DFT results

r²SCAN predicts that AuGaSn₂ [R3m] has a R(450 nm) of 72 %, a R(550 nm) of 72 %, a R(633 nm) of 75 % and a R(650 nm) of 76 %. r²SCAN gives Pd₄CuAl₅ [P4/mmm] a R(450 nm) of 43 %, a R(550 nm) of 37 %, a R(633 nm) of 67 % and a R(650 nm) of 70 %. r²SCAN gives Ce6Pd6P17 [I-43m] a R(450 nm) of 46 %, a R(550 nm) of 47 %, a R(633 nm) of 45 % and a R(650 nm) of 44 %. r²SCAN predicts that NbRu₃Al₂ [P4/mmm] has a R(450 nm) of 50 %, a R(550 nm) of 53 %, a R(633 nm) of 51 % and a R(650 nm) of 50 %. r2SCAN+rVV10 gives TaWSe₄ [P-6m2] a R(450 nm) of 43 %, a R(550 nm) of 33 %, a R(633 nm) of 32 % and a R(650 nm) of 32 %. r²SCAN predicts that Sr₂Pd₃AuGe₄ [P-4m2] has a R(450 nm) of 45 %, a R(550 nm) of 64 %, a R(633 nm) of 69 % and a R(650 nm) of 70 %. r²SCAN gives Ca₃In₂Sn₃ [Cmcm] a R(450 nm) of 59 %, a R(550 nm) of 61 %, a R(633 nm) of 58 % and a R(650 nm) of 58 %. r²SCAN predicts that PdIn₂ [I4/mcm] has a R(450 nm) of 62 %, a R(550 nm) of 57 %, a R(633 nm) of 70 % and a R(650 nm) of 72 %. r²SCAN gives ZrAgZn [P-6m2] a R(450 nm) of 63 %, a R(550 nm) of 65 %, a R(633 nm) of 67 % and a R(650 nm) of 67 %. r²SCAN predicts that Ca₃Ni₆RuB₂ [R-3m] has a R(450 nm) of 50 %, a R(550 nm) of 52 %, a R(633 nm) of 60 % and a R(650 nm) of 61 %. r²SCAN gives Ti₂NbZn [P4/mmm] a R(450 nm) of 57 %, a R(550 nm) of 56 %, a R(633 nm) of 53 % and a R(650 nm) of 52 %. r²SCAN gives SrRhIrSn₂ [P4/nmm] a R(450 nm) of 44 %, a R(550 nm) of 52 %, a R(633 nm) of 58 % and a R(650 nm) of 60 %.